First-principles data

AlN(10-10) surface with one NH2 bonded to each topmost Al atom and one H to each topmost N atom, reaction N-H* + N-Ti(NH2)3* → (N)2Ti(NH2)2* + NH3 (condensation; following N-H* + TiCl4 → N-TiCl3* + HCl and then N-TiCl3* + NH3 → N-TiCl2(NH2)* + HCl and then N-TiCl2(NH2)* + NH3 → N-TiCl(NH2)2* + HCl and then N-TiCl(NH2)2* + NH3 → N-Ti(NH2)3* + HCl; the grafted Ti is bonded to one NH and one NH2 of the surface), 0.93 nm² surface cell | r2SCAN+rVV10 | zero-point-energy contribution to the activation barrier: -0.06 eV | zero-point correction to ΔE_rxn to the separated products: -0.07 eV
clean InN(000-1)-2×2 with In adatoms, reaction NH3(g) → NH2* + H* (dissociative adsorption; NH2 goes to the In adatom and H to the N rest atom) at an adatom and the nearest rest atom (bare In and bare N), 1.30 nm² cell | r2SCAN+rVV10 | ZPE(TS) − ZPE(adsorbed state): -0.14 eV | zero-point vibrational energy (ZPVE) correction to the TS energy, relative to the separated reactants: -0.04 eV | change in zero-point energy on adsorption, before reaction: 0.10 eV | zero-point correction to ΔE_rxn, from the separated reactants to the product: 0.06 eV
β-Si3N4(0001) with F and NH coverages of 6.0 and 6.0 nm⁻², respectively, ligand transfer F* + Hhfac → hfac* + HF, which hands hfac to a top Si atom (originally bonded to 3 N and 1 F), surface unit cell of 1.50 nm² | r2SCAN+rVV10 | ΔE_ZPE for the barrier measured from the adsorbed state: -0.07 eV | ZPE correction to E_TS (referenced to separated reactants): -0.07 eV | ZPVE correction to the adsorption energy before reaction: 0.01 eV
bixbyite-structure Y2O3(111) surface hydroxylated with 3.1 bridge-bonded OH per nm², reaction O-H* + WF6 → O-WF5* + HF (first ligand exchange), surface cell area 1.94 nm² | r2SCAN+rVV10 (remark: a more strongly bound state lies off this path; other bonds change too) | ZPE(TS) − ZPE(adsorbed state): -0.07 eV